Calculated properties

formula  space group  system  theory  remark  result  expt.
ScZrIn6  P4/mmm, no. 123  -  MGGAC  -  calculated Eg 0.00 eV  -
MgZnCdSe3  P1, no. 1  -  DFT (r2SCAN)  -  calculated Eg 1.98 eV  -
ordered Sc0.8Ga0.2N  I4/m, no. 87  -  HISS+SOC  doubtful  conduction-band effective mass 0.35 m_0  -
Hf3Sn  P6_3/mmc, no. 194  -  DFT (LDA)  -  V/N 20.4 Å³/atom  -
Cu2HgIn2Se5  Cm, no. 8  -  MACE-MPA-0+D3(BJ) (machine-learned potential)  without LO-TO splitting  maximum zone-center phonon frequency (no LO-TO splitting) 220 cm-1  -
ordered Mg0.25Zn0.75Se  R3m, no. 160  -  PBEsol+D3(BJ)  doubtful: it includes the strain energy of another functional's geometry  formation energy -0.72 eV per atom  -
CsRb2P  Fm-3m  -  SG4  -  lowest q = 0 optical phonon frequency ν_opt (minus sign if imaginary) 57.71 cm-1; birefringence (ne − no) 0.000  -
BaAg2MoS4  I222, no. 23  -  BEEF-vdW  not the ground state  V/N 25.5 Å³/atom  -
Cs2LaBiS4  P2/m, no. 10  -  DFT (LDA)  -  V/N 29.8 Å³/atom  -
In2AlP2Sb  P-3m1, no. 164  -  hybrid DFT (HSE06)  -  average DOS within approximately ±0.2 eV of the Fermi level 0.286 states/eV per atom  -
Al2S3 (aluminum sulfide)  R-3, no. 148  -  EV93  -  calculated Eg 2.53 eV  Al2S3 (wurtzite): band gap = 4.1 eV (298 K)
TiCuAg  I4mm, no. 107  -  HSE12s  -  lowest q = 0 optical phonon frequency ν_opt (minus sign if imaginary) 159.8 cm-1  -
Mg6Ga3Si2Ge  C2  -  AM05  -  average DOS within approximately ±0.4 eV of the Fermi level 0.235 states/eV per atom  -
Ge2SiC  P3m1, no. 156  -  hybrid DFT (HSE06)  -  calculated Eg 0.00 eV  -
CsRb3H4Po4  Imm2, no. 44  -  DFT (r2SCAN)  without LO-TO splitting  maximum zone-center phonon frequency (no LO-TO splitting) 4248 cm-1  -
Ba3CaSbTe2Cl  Immm, no. 71  -  mBEEF  -  conduction-band effective mass 0.44 m_0  -
Ba2Zn2As2O  I4/mmm, no. 139  -  DFT (r2SCAN)  -  lowest q = 0 optical phonon frequency ν_opt (minus sign if imaginary) -46.32 cm-1  -
Sr4GeS5  I4, no. 79  2 GPa  HSE06+BSE  -  BSE refractive index at 589 nm 2.636  -
AlInGaBAs4  Pm, no. 6  6 GPa  DFT (r2SCAN)  -  V/N 20.2 Å³/atom  -
rock-salt aluminum nitride  -  -  PBEsol on HSE06 bands + SOC  -  direction-averaged μe at 300 K 812.8 cm²/(V s); mean μe in the strained plane at 300 K 812.8 cm²/(V s); out-of-plane component of the electron mobility μn under in-plane strain (300 K) 812.8 cm²/(V s); hole mobility at 300 K averaged over x, y and z 70.92 cm²/(V s); average hole mobility in the strained plane at 300 K 70.92 cm²/(V s); 300 K hole mobility in the direction normal to the strained plane 70.92 cm²/(V s)  AlN (P63mc): electron mobility = 426 cm²/(V s), hole mobility = 14 cm²/(V s) (298 K)
Y3N2  R-3m, no. 166  -  r²SCAN+D3(BJ)  -  average DOS within approximately ±0.2 eV of the Fermi level 0.573 states/eV per atom  -
Ni3AgN  Pm-3m, no. 221  under biaxial strain of +3% in the (001) plane  LDA (VWN)  -  average DOS within approximately ±0.2 eV of the Fermi level 1.084 states/eV per atom; maximum local spin moment 0.000 Bohr magnetons  -
YHfNb2Ge2  P4mm, no. 99  -  DFT-PBEsol  -  formation energy -0.65 eV per atom  -
BaGa2As2  R-3m  -  DFT-PBEsol  -  calculated Eg 0.00 eV  -